Relaxed structures from a DFT study of Mn on Ga's site at the Ga core of the Frank partial of vacancy type in GaAs (F-43m)

They can include metastable forms and reference structures, such as a clean host or a free molecule. Learned potentials proposed many of the starting structures, and made any amorphous part.

The defect in the dipole's cell (As308Ga307Mn, charge +1, net moment 5 μB), relaxed in r2SCAN:
616
Lattice="21.3215 -21.2769 -1.8854 20.0624 21.2769 1.9412 0 0 16.0337" pbc="T T T"
As 23.967 -11.877 0.049
Ga 26.284 -11.048 0.024
As 26.284 -8.59 0.028
Ga 21.692 -7.757 0.05
Ga 28.528 -7.627 -0.012
As 33.068 -7.425 0.036
Ga 7.867 -6.644 0.043
As 28.513 -5.219 0.009
Ga 23.994 -4.546 0.031
As 7.916 -4.174 0.032
Ga 30.533 -3.867 0.007
As 35.289 -3.718 0.05
Ga 10.279 -3.62 -0.031
Ga 3.36 -2.958 0.03
As 24.074 -2.113 0.028
Ga 29.526 -1.682 0.035
Ga 26.321 -1.216 -0.024
As 3.505 -0.473 0.043
As 37.73 -0.349 0.047
As 19.115 -18.338 0.091
Ga 21.501 -17.578 0.094
As 21.586 -15.116 0.072
Ga 23.942 -14.34 0.059
Ga 16.947 -14.102 0.077
As 16.999 -11.637 0.07
Ga 19.343 -10.95 0.064
Ga 12.429 -10.407 0.078
As 19.373 -8.5 0.062
As 12.444 -7.952 0.089
Ga 14.81 -7.39 0.059
Ga 35.283 -6.241 0.057
As 21.697 -5.312 0.05
As 14.843 -4.958 0.061
Ga 17.186 -4.325 0.065
Ga 37.655 -2.842 0.054
As 17.239 -1.905 0.087
Ga 19.551 -1.168 0.065
Ga 12.699 -0.591 0.095
Ga 14.953 2.127 0.215
As 12.599 1.742 0.871
Ga 9.469 7.574 1.788
As 7.361 6.185 1.938
As 14.091 7.667 1.924
As 9.53 10.04 1.879
As 16.308 11.034 1.95
Ga 11.678 11.348 1.919
Ga 27.459 -14.294 2.035
As 27.469 -11.788 2.039
Ga 29.676 -10.626 2.019
As 29.743 -8.145 2.028
Ga 25.135 -7.786 2.034
Ga 31.867 -6.789 2.044
As 25.122 -5.338 2.038
Ga 27.365 -4.414 1.98
As 31.901 -4.199 2.012
As 4.509 -3.838 2.032
Ga 6.898 -3.169 2.034
As 27.646 -1.995 1.968
Ga 22.976 -1.247 2.039
As 7.177 -0.655 2.023
As 34.099 -0.277 2.037
Ga 4.82 0.316 2.021
As 22.994 1.177 2.046
Ga 25.306 1.94 2.037
As 4.973 2.818 2.011
As 32.164 3.469 2.022
Ga 7.378 3.604 2.018
Ga 34.548 4.03 2.023
As 25.31 4.348 2.024
As 18.537 4.528 2.042
Ga 27.661 4.9 2.026
Ga 20.826 5.304 2.024
As 34.653 6.516 2.012
As 27.731 7.338 2.008
As 20.847 7.743 1.991
Ga 30.105 7.857 2.009
Ga 23.162 8.477 1.996
Ga 16.339 8.591 1.962
As 30.124 10.314 1.999
As 23.19 10.92 1.981
Ga 25.531 11.597 1.989
Ga 18.617 11.869 1.964
As 25.565 14.046 1.978
As 18.64 14.325 1.955
Ga 20.983 15.104 1.966
As 21.051 17.564 1.958
As 22.686 -18.406 2.103
Ga 17.948 -17.486 2.095
As 25.12 -15.148 2.067
As 18.066 -15.009 2.081
Ga 20.426 -14.278 2.078
As 20.476 -11.816 2.068
As 13.545 -11.342 2.071
Ga 22.81 -11.052 2.055
Ga 15.896 -10.719 2.074
As 22.829 -8.595 2.052
As 15.917 -8.268 2.074
As 8.959 -7.572 2.055
Ga 18.263 -7.623 2.067
Ga 11.308 -6.966 2.064
As 18.287 -5.186 2.07
As 11.323 -4.482 2.07
Ga 20.598 -4.454 2.057
Ga 13.73 -4.112 2.066
Ga 34.106 -2.869 2.05
As 20.675 -2.018 2.059
As 13.703 -1.716 2.074
Ga 16.079 -1.069 2.079
Ga 38.969 0.461 2.05
Ga 31.886 0.989 2.059
As 16.255 1.323 2.09
Ga 18.522 2.098 2.061
Ga 13.992 5.272 2.126
As 11.568 4.753 2.539
As 12.744 1.503 3.385
As 10.849 6.893 3.663
Ga 12.896 8.29 3.907
As 12.891 10.728 3.924
As 15.152 14.261 3.945
As 17.512 17.603 3.948
As 19.982 20.878 3.949
Ga 26.275 -11.04 4.045
As 26.278 -8.57 4.046
As 12.446 -7.941 4.045
Ga 28.511 -7.568 4.028
As 33.075 -7.441 4.042
As 28.476 -5.111 4.037
Ga 23.993 -4.56 4.048
Ga 30.655 -4.05 4.047
Ga 3.361 -2.961 4.029
Mn 29.163 -1.644 4.02
Ga 26.304 -1.246 4.046
As 3.509 -0.477 4.001
Ga 1.174 0.398 3.996
Ga 35.392 0.531 4.037
As 26.431 1.129 4.046
Ga 21.861 2.019 4.049
Ga 15.04 2.119 4.027
As 8.556 2.612 4.046
As 35.629 3.056 4.033
Ga 3.754 3.651 3.997
As 28.759 4.034 4.032
As 21.916 4.452 4.035
Ga 31.133 4.468 4.037
Ga 24.225 5.186 4.039
Ga 17.432 5.352 4.044
As 31.211 6.926 4.018
Ga 33.574 7.475 4.02
As 24.275 7.615 3.999
As 17.439 7.785 3.986
Ga 26.617 8.262 3.987
Ga 19.737 8.588 3.997
As 26.645 10.698 3.986
As 19.751 11.036 3.974
Ga 29.017 11.244 4
Ga 15.135 11.782 3.953
Ga 22.079 11.795 3.983
As 22.124 14.252 3.972
Ga 24.478 14.965 3.983
Ga 17.475 15.135 3.957
Ga 19.883 18.402 3.958
As 19.116 -18.338 4.104
Ga 21.503 -17.581 4.108
As 21.585 -15.117 4.085
Ga 23.94 -14.342 4.075
Ga 16.946 -14.107 4.083
As 23.961 -11.874 4.063
As 16.998 -11.642 4.075
Ga 19.343 -10.953 4.072
Ga 12.435 -10.396 4.06
As 19.372 -8.503 4.069
Ga 21.693 -7.763 4.059
Ga 14.809 -7.371 4.084
Ga 7.86 -6.641 4.059
Ga 35.286 -6.244 4.058
As 21.696 -5.317 4.06
As 14.834 -4.933 4.093
Ga 17.182 -4.322 4.076
As 7.902 -4.167 4.063
As 35.294 -3.718 4.05
Ga 37.66 -2.839 4.064
As 24.064 -2.128 4.052
As 17.239 -1.902 4.066
Ga 19.55 -1.163 4.055
Ga 12.707 -0.784 4.134
As 37.732 -0.346 4.055
Ga 8.25 0.109 4.148
As 30.652 0.309 4.06
As 19.561 1.267 4.091
As 15.169 4.513 4.086
Ga 10.269 -3.644 4.176
Ga 11.027 3.095 4.251
As 10.353 -1.224 4.815
Ga 28.708 1.714 4.783
Ga 9.558 7.326 5.786
As 9.598 9.886 5.833
As 7.349 6.147 5.9
As 13.994 7.537 5.938
Ga 11.682 11.321 5.924
Ga 27.494 -14.315 6.047
As 27.484 -11.804 6.037
Ga 29.705 -10.669 5.953
As 29.756 -8.174 6.009
Ga 31.868 -6.791 6.035
As 4.473 -3.853 6.042
Ga 4.671 0.337 6.031
Ga 31.968 0.873 6.048
As 22.954 1.167 6.046
Ga 25.238 1.905 6.033
As 4.956 2.82 6
As 32.165 3.408 6.033
Ga 7.378 3.596 6.018
Ga 34.536 4.022 6.038
As 25.348 4.332 6.022
Ga 27.688 5.017 6.004
Ga 20.81 5.293 6.04
As 34.652 6.508 6.027
As 27.719 7.422 6.001
As 20.859 7.735 5.997
Ga 30.109 7.874 6.014
Ga 16.252 8.523 5.98
Ga 23.172 8.477 6
As 30.131 10.328 6.007
As 23.191 10.919 5.988
As 16.285 10.987 5.962
Ga 25.537 11.577 5.995
Ga 18.597 11.847 5.974
As 25.565 14.032 5.99
As 18.632 14.309 5.964
Ga 20.976 15.097 5.972
As 21.049 17.559 5.963
As 22.698 -18.405 6.116
Ga 17.946 -17.485 6.105
As 25.138 -15.148 6.076
As 18.063 -15.008 6.091
Ga 20.422 -14.277 6.087
As 20.473 -11.815 6.078
As 13.536 -11.318 6.078
Ga 22.806 -11.05 6.068
Ga 15.895 -10.73 6.079
As 22.827 -8.593 6.065
As 15.92 -8.285 6.076
Ga 25.132 -7.781 6.057
As 8.973 -7.579 6.061
Ga 18.261 -7.627 6.075
Ga 11.357 -7.095 6.077
As 25.121 -5.334 6.057
As 18.283 -5.192 6.077
As 11.409 -4.666 6.083
Ga 20.593 -4.46 6.067
Ga 27.364 -4.407 6.09
As 31.905 -4.201 6.079
Ga 13.742 -4.009 6.1
Ga 6.839 -3.17 6.064
Ga 34.124 -2.889 6.056
As 20.647 -2.026 6.068
As 27.672 -1.992 6.104
As 13.853 -1.564 6.142
Ga 22.953 -1.258 6.062
Ga 16.2 -1.028 6.087
As 6.927 -0.639 6.084
As 34.17 -0.308 6.06
Ga 38.978 0.459 6.063
As 16.055 1.375 6.133
Ga 18.387 2.114 6.079
As 18.508 4.54 6.069
Ga 13.897 5.086 6.072
As 12.108 3.443 6.383
As 10.383 -1.189 7.341
Ga 28.641 1.803 7.263
As 10.708 6.87 7.841
Ga 12.828 8.212 7.934
As 12.874 10.68 7.933
Ga 26.284 -11.048 8.049
Ga 28.527 -7.628 8.043
As 33.07 -7.427 8.046
As 7.917 -4.174 8.048
Ga 10.279 -3.62 7.985
Ga 3.36 -2.958 8.048
Ga 8.336 0.204 7.963
Ga 1.171 0.399 8.037
As 30.561 0.485 8.046
As 26.414 1.156 8.031
As 8.589 2.821 8.046
As 35.629 3.052 8.044
Ga 3.774 3.651 8.006
As 28.745 4.1 8.005
As 21.925 4.45 8.037
Ga 31.131 4.475 8.018
Ga 24.231 5.186 8.009
As 31.213 6.933 8.019
Ga 33.572 7.493 8.025
As 24.274 7.616 8.009
As 17.448 7.785 7.981
Ga 26.618 8.253 8.021
Ga 19.744 8.585 7.99
As 26.643 10.69 8.007
As 19.751 11.033 7.98
Ga 29.012 11.242 8.009
Ga 15.115 11.767 7.956
Ga 22.078 11.79 7.989
As 22.115 14.245 7.98
As 15.146 14.255 7.95
Ga 24.465 14.954 7.987
Ga 17.472 15.133 7.963
As 17.514 17.604 7.958
Ga 19.89 18.405 7.966
As 20.007 20.882 7.958
As 19.115 -18.339 8.111
Ga 21.501 -17.579 8.112
As 21.586 -15.116 8.09
Ga 23.942 -14.34 8.078
Ga 16.948 -14.1 8.095
As 23.966 -11.877 8.068
As 16.999 -11.636 8.087
Ga 19.344 -10.949 8.082
Ga 12.43 -10.405 8.094
As 26.283 -8.59 8.053
As 19.373 -8.499 8.08
As 12.444 -7.95 8.106
Ga 21.692 -7.757 8.071
Ga 14.811 -7.389 8.076
Ga 7.867 -6.645 8.06
Ga 35.284 -6.242 8.064
As 21.697 -5.312 8.071
As 28.511 -5.221 8.052
As 14.843 -4.957 8.078
Ga 23.993 -4.546 8.067
Ga 17.186 -4.324 8.084
Ga 30.535 -3.875 8.08
As 35.291 -3.719 8.071
Ga 37.656 -2.842 8.076
As 24.075 -2.113 8.063
As 17.239 -1.905 8.106
Ga 29.531 -1.69 8.067
Ga 19.551 -1.168 8.087
Ga 26.324 -1.219 8.077
Ga 12.7 -0.592 8.111
As 3.505 -0.473 8.06
As 37.733 -0.349 8.071
Ga 35.392 0.527 8.077
As 19.569 1.262 8.051
Ga 21.868 2.017 8.051
As 15.11 4.53 8.116
Ga 17.387 5.355 8.078
Ga 14.953 2.125 8.232
Ga 10.729 4.356 8.161
As 12.6 1.741 8.888
Ga 9.47 7.574 9.797
As 14.091 7.668 9.939
As 9.531 10.04 9.888
Ga 11.679 11.347 9.921
Ga 29.686 -10.628 10.034
Ga 27.398 -4.387 10.05
As 4.51 -3.84 10.049
As 27.723 -1.957 10.048
As 7.178 -0.655 10.04
Ga 4.82 0.316 10.038
Ga 25.299 1.957 10.042
As 4.973 2.818 10.027
As 32.164 3.475 10.041
Ga 7.378 3.605 10.034
Ga 34.548 4.034 10.044
As 25.304 4.361 10.036
Ga 27.652 4.916 10.027
Ga 20.827 5.305 10.039
As 7.362 6.185 9.954
As 34.654 6.519 10.031
As 27.73 7.349 10.016
As 20.848 7.743 10.007
Ga 30.106 7.86 10.024
Ga 23.163 8.477 10.01
Ga 16.339 8.591 9.978
As 30.125 10.317 10.016
As 23.19 10.92 9.997
As 16.308 11.034 9.965
Ga 25.532 11.595 10
Ga 18.617 11.869 9.98
As 25.566 14.044 9.993
As 18.641 14.325 9.972
Ga 20.983 15.104 9.983
As 21.051 17.564 9.977
As 22.687 -18.407 10.12
Ga 17.946 -17.487 10.112
As 25.121 -15.148 10.084
As 18.066 -15.01 10.098
Ga 20.426 -14.277 10.095
Ga 27.461 -14.294 10.052
As 20.478 -11.814 10.085
As 27.475 -11.79 10.058
As 13.547 -11.336 10.088
Ga 22.812 -11.047 10.074
Ga 15.898 -10.715 10.091
As 22.835 -8.589 10.071
As 15.919 -8.265 10.091
As 29.766 -8.163 10.054
Ga 25.142 -7.771 10.06
As 8.96 -7.571 10.072
Ga 18.264 -7.621 10.085
Ga 11.308 -6.965 10.081
Ga 31.89 -6.774 10.062
As 25.145 -5.319 10.06
As 18.288 -5.184 10.088
As 11.323 -4.481 10.086
Ga 20.599 -4.452 10.078
As 31.896 -4.263 10.063
Ga 13.73 -4.112 10.083
Ga 6.898 -3.17 10.051
Ga 34.068 -2.912 10.068
As 20.676 -2.016 10.081
As 13.702 -1.715 10.091
Ga 22.977 -1.245 10.071
Ga 16.076 -1.068 10.097
As 34.083 -0.296 10.062
Ga 38.969 0.459 10.074
Ga 31.888 0.994 10.058
As 22.991 1.181 10.059
As 16.255 1.324 10.108
Ga 18.523 2.099 10.076
As 18.537 4.529 10.058
Ga 13.992 5.272 10.141
As 11.568 4.754 10.553
As 12.745 1.504 11.403
As 10.848 6.894 11.677
Ga 12.893 8.293 11.918
As 12.887 10.731 11.936
Ga 28.509 -7.585 12.044
Ga 3.361 -2.962 12.045
Ga 29.539 -1.689 12.038
As 3.511 -0.478 12.017
Ga 1.175 0.397 12.014
Ga 15.04 2.122 12.044
Ga 3.755 3.65 12.014
As 31.214 6.935 12.035
Ga 33.577 7.481 12.037
As 24.274 7.621 12.016
As 17.439 7.787 12.003
Ga 26.616 8.269 12
Ga 19.738 8.587 12.013
As 26.645 10.703 12.001
As 19.75 11.036 11.992
Ga 29.018 11.246 12.017
Ga 15.133 11.783 11.967
Ga 22.079 11.794 11.999
As 15.148 14.26 11.959
As 22.123 14.251 11.989
Ga 24.478 14.962 11.999
Ga 17.472 15.134 11.973
As 17.511 17.602 11.968
Ga 19.882 18.401 11.976
As 19.982 20.877 11.968
As 19.116 -18.34 12.119
Ga 21.502 -17.582 12.124
As 21.584 -15.119 12.102
Ga 23.939 -14.343 12.091
Ga 16.946 -14.105 12.1
As 23.961 -11.878 12.08
As 17 -11.64 12.092
Ga 26.273 -11.044 12.061
Ga 19.345 -10.95 12.089
Ga 12.437 -10.393 12.077
As 26.28 -8.583 12.063
As 19.376 -8.5 12.086
As 12.447 -7.938 12.062
Ga 21.696 -7.756 12.076
As 33.078 -7.458 12.06
Ga 14.81 -7.369 12.101
Ga 7.86 -6.64 12.076
Ga 35.28 -6.252 12.075
As 21.705 -5.31 12.077
As 28.498 -5.187 12.054
As 14.834 -4.931 12.11
Ga 24.004 -4.544 12.065
Ga 17.182 -4.321 12.093
As 7.902 -4.167 12.08
Ga 30.547 -3.872 12.058
As 35.285 -3.727 12.068
Ga 37.648 -2.843 12.081
As 24.099 -2.111 12.068
As 17.236 -1.901 12.083
Ga 19.545 -1.16 12.071
Ga 26.36 -1.219 12.062
As 37.721 -0.349 12.073
As 30.543 0.498 12.062
Ga 35.374 0.523 12.058
As 26.402 1.157 12.059
As 19.56 1.269 12.107
Ga 21.86 2.023 12.063
As 8.556 2.613 12.062
As 35.626 3.051 12.051
As 28.741 4.114 12.056
As 15.168 4.517 12.103
As 21.915 4.455 12.051
Ga 31.128 4.478 12.056
Ga 24.222 5.193 12.056
Ga 17.432 5.353 12.061
Ga 10.269 -3.644 12.193
Ga 12.706 -0.783 12.151
Ga 8.251 0.109 12.165
Ga 11.027 3.097 12.266
As 10.353 -1.224 12.833
Ga 28.619 1.827 12.816
Ga 9.559 7.324 13.804
As 9.601 9.876 13.849
As 7.351 6.145 13.917
Ga 11.681 11.319 13.942
Ga 29.715 -10.672 13.971
As 29.778 -8.191 14.015
Ga 4.672 0.336 14.048
As 4.957 2.819 14.017
As 32.16 3.411 14.049
Ga 7.379 3.596 14.035
As 25.344 4.344 14.042
Ga 27.675 5.059 14.037
As 34.652 6.511 14.043
As 13.989 7.544 13.955
As 27.714 7.454 14.027
As 20.859 7.735 14.015
Ga 30.109 7.88 14.033
Ga 16.25 8.525 13.996
Ga 23.173 8.478 14.02
As 30.134 10.333 14.024
As 23.191 10.919 14.006
As 16.28 10.989 13.979
Ga 25.537 11.577 14.014
Ga 18.594 11.846 13.991
As 25.565 14.031 14.007
As 18.629 14.309 13.981
Ga 20.974 15.095 13.989
As 21.049 17.557 13.98
As 22.698 -18.405 14.132
Ga 17.945 -17.485 14.119
As 25.139 -15.149 14.092
As 18.063 -15.007 14.107
Ga 20.422 -14.276 14.103
Ga 27.495 -14.315 14.063
As 20.476 -11.812 14.094
As 27.489 -11.807 14.051
As 13.536 -11.317 14.095
Ga 22.809 -11.045 14.083
Ga 15.896 -10.729 14.096
As 22.834 -8.586 14.08
As 15.92 -8.285 14.093
Ga 25.14 -7.766 14.065
As 8.973 -7.578 14.078
Ga 18.262 -7.627 14.091
Ga 11.357 -7.094 14.094
Ga 31.887 -6.77 14.051
As 25.145 -5.315 14.068
As 18.284 -5.192 14.093
As 11.409 -4.666 14.101
Ga 20.594 -4.458 14.08
Ga 27.397 -4.379 14.055
As 31.894 -4.256 14.059
Ga 13.742 -4.008 14.117
As 4.473 -3.854 14.059
Ga 6.839 -3.17 14.081
Ga 34.082 -2.928 14.072
As 20.647 -2.024 14.079
As 27.741 -1.952 14.059
Ga 22.953 -1.255 14.061
Ga 16.198 -1.026 14.104
As 6.928 -0.639 14.101
As 34.137 -0.325 14.069
Ga 38.976 0.457 14.075
Ga 31.939 0.875 14.067
As 22.944 1.17 14.065
Ga 25.222 1.919 14.052
Ga 18.388 2.115 14.096
Ga 34.532 4.024 14.052
As 18.508 4.541 14.086
Ga 13.895 5.091 14.088
Ga 20.81 5.294 14.058
As 13.852 -1.563 14.159
As 16.055 1.377 14.15
As 12.107 3.449 14.398
Ga 28.623 1.823 15.288
As 10.382 -1.189 15.359
As 10.706 6.87 15.863
Ga 8.336 0.204 15.981
As 26.403 1.158 16.045
Ga 3.774 3.651 16.022
As 28.74 4.118 16.023
Ga 31.129 4.476 16.038
Ga 24.231 5.186 16.035
As 31.214 6.934 16.036
Ga 33.573 7.494 16.041
As 24.273 7.615 16.031
As 17.446 7.786 15.997
Ga 12.825 8.215 15.957
Ga 19.743 8.585 16.008
As 12.87 10.683 15.956
As 26.642 10.695 16.031
As 19.75 11.033 15.997
Ga 29.012 11.243 16.027
Ga 15.112 11.768 15.976
Ga 22.077 11.79 16.007
As 22.114 14.245 15.997
As 15.142 14.254 15.971
Ga 24.464 14.953 16.004
Ga 17.468 15.132 15.982
As 17.512 17.603 15.972
Ga 19.888 18.404 15.982
As 20.007 20.881 15.973
Ga 1.172 0.399 16.052
As 30.543 0.5 16.071
Ga 35.387 0.526 16.072
As 19.569 1.262 16.07
Ga 21.867 2.017 16.072
As 8.589 2.821 16.063
As 35.628 3.051 16.054
As 15.108 4.532 16.132
As 21.925 4.45 16.057
Ga 17.386 5.355 16.095
Ga 26.615 8.259 16.053
Ga 10.729 4.356 16.181
